Simulation summary

[HSE06 hybrid DFT] FeSi-type PdAl, (110) face, 3.4 Å thick: theoretical VBM–CBM gap = 0.00 eV
[r2SCAN meta-GGA] Y3AgZn2 (P4/mmm), (110) surface, 10.0 Å film: surface formation energy = 1.14 J/m^2